Calculated properties

We ran PBEsol at r²SCAN's lattice on the point defect B_i in quartz (SiO2) (space group P3_221, No. 154) (charge +1, C1 symmetry, local vibrational mode: the 3rd highest of 3, mainly a stretch of O-B, in a phonon gap) (remark: its lab check passed, but had no case like this; the structure may be metastable in r2SCAN; may lie within the host's longitudinal optical band) and found that its vibrational frequency in the harmonic approximation is 905 1/cm.
We ran HSE06 on r²SCAN geometries on an O atom (bonded to 3 Ga; 2.71 Å from the defect) at an O vacancy holding one H (charge -1; as H on metal; the missing O was bonded to 3 Ga; nearest metals Ga at 1.7 Å, Ga at 1.8 Å, Ga at 2.5 Å, Ga at 3.0 Å and Ga at 3.7 Å) in non-crystalline Ga2O3 (remark: such values missed their lab check; a learned potential made the glass; metals trap two of the electrons, and in HSE06 such forms are almost never as stable as charge +1) and found that its C_Q(¹⁷O) is 5.76 MHz.
We ran r²SCAN+rVV10 on one H2O molecule in amorphous ZrO2 (at one cell's lowest site, centred 2.12 Å from the nearest atom of the undisturbed glass, closest contact H to O 1.31 Å, at rest) (remark: a learned potential made the glass; bonds of the glass change; for the intact gas, which may also react with the glass) and found that its guest harm. vib. freq. (highest, glass fixed) is 3370 1/cm, its harmonic vibrational frequency of the guest's 2nd highest mode with the glass atoms frozen is 1660 1/cm, its 3rd highest harmonic eigenfrequency of the guest with the glass immobilised is 1360 1/cm, its 4th highest harmonic frequency of the guest (host atoms fixed) is 1330 1/cm, its 5th highest harmonic frequency of the guest (host atoms fixed) is 1020 1/cm and its 6th highest harmonic frequency of the guest (host atoms fixed) is 760 1/cm.
We ran RPBE//rev-vdW-DF2 on NH2 overlayer on CoSi(100) with both Co and Si exposed (cell cross-section 1.17 nm^2) (remark: not checked against measurements; the surface itself rearranges) and found that its mean energy of formation per adsorbate from NH3(g) and H2(g) at 8.5 per nm² is 0.09 eV, its mean energy of formation per adsorbate from NH3(g) and H2(g) at 10.2 per nm² is 0.19 eV, its mean energy of formation per adsorbate from NH3(g) and H2(g) at 11.1 per nm² is 0.29 eV, its mean energy of formation per adsorbate from NH3(g) and H2(g) at 11.9 per nm² is 0.41 eV and its mean energy of formation per adsorbate from NH3(g) and H2(g) at 15.4 per nm² is 0.88 eV.
We ran r²SCAN+rVV10//rev-vdW-DF2 on the reaction MoO2(acac)2* → MoO2(acac)* + acac* on Mo(321) (acac: acetylacetonate) (remark: this method puts whole depositions too far uphill) and found that its ΔE of reaction with adsorbates at infinite separation is -2.52 eV.
When oxygen vacancy in amorphous In–Zn–O (In:Zn = 1:1) (averaged across sites, EF at the CBM, relative to half the O2 energy) is calculated with HISS (remark: a learned potential made the glass; not checked against measurements; some of its traps are shallow in r2SCAN, and may ionise in a larger cell), the formation energy at charge 0 is 3.61 eV.
We ran transition-state theory on r²SCAN+rVV10 on the reaction O-H* + Ru(tmm)(CO)3 → O-Ru(CO)3(tmm·H)* (Ru(tmm)(CO)3 = tricarbonyl(trimethylenemethane)ruthenium) at a full inhibitor layer of ethanol (bound by EtOH + OH* → C2H5O* + H2O; 5.9 per nm²), less one molecule per cell, on amorphous HfO2 film surface with an areal OH density of 6.7/nm² (1.19 nm² slab cell, gas phase at 10 Pa) (remark: not checked against measurements; from a constrained structure, not a true saddle; one patch of a glass that a learned potential made; the product can fall back, so it assumes a further step that takes 1 s; with estimated vibrations) and found that its log10 of the net rate per site in s⁻¹ at 150 °C, ignoring competing reactions is -30.0, its log10 of the net rate per site in s⁻¹ at 250 °C, ignoring competing reactions is -27.0 and its log10 of the net rate per site in s⁻¹ at 350 °C, ignoring competing reactions is -25.0.
We ran r²SCAN on HSE06 geometries on a nearest-neighbor V_P–V_Ga pair in zinc-blende GaP (space group F-43m, No. 216) (charge +1, spin 1/2, about Cs symmetry, nucleus: Ga with 4 P at 2.34 to 2.41 Å, 5.77 Å from the atom with the most spin, mean of 2 alike) (remark: the isotropic part lacks core polarization; in a test radical the isotropic part was over 25% off the all-electron value) and found that its isotropic hyperfine parameter a(⁶⁹Ga) is 41.8 MHz and its ⁶⁹Ga anisotropic hyperfine parameter b (A∥ = a + 2b) is 5.59 MHz.
When rocksalt MgO with 4 Mg replaced by Be in a supercell of 16 formula units (-2% biaxially strained (001) film, modeled by one quasi-random P1 supercell) is calculated with DFT (PBEsol) (remark: not checked against measurements), the lowest non-acoustic phonon frequency at the gamma point (32-atom cell, LO-TO splitting omitted) is 168 1/cm and the frequency of the highest zone-center optical mode (32 atoms per cell, no LO/TO splitting) is 969 1/cm.
We ran r2SCAN meta-GGA on the point defect Na_Si in WSi2 (space group I4/mmm, No. 139) and found that its q_Bader(Na) is 0.72 e, its magnetic moment on the Na atom is 0.0 Bohr magnetons, its V_rel is 6.4 Å3, its minimum Na-Si distance is 2.58 Å and its minimum Na-W distance is 2.71 Å.
We ran r²SCAN-D4//PBE0-D3(BJ) on the gas-phase reaction Zr2I8 → 2 ZrI4 (remark: not checked against measurements) and found that its heat of dissociation at 298 K is 17.6 kJ mol⁻¹.
We ran RPBE//r²SCAN+rVV10 on a neutral Sb atom on Si's site in clean Si(001)-2×1, with its top two layers of Ge (2.36 nm² cell) (remark: r2SCAN+rVV10 missed its lab check; includes a rearrangement of the surface; may include the trapping of the dopant's carrier) and found that its layer-9-to-layer-3 segregation energy, beneath-dimer-row position, negative values favour segregation is -0.51 eV.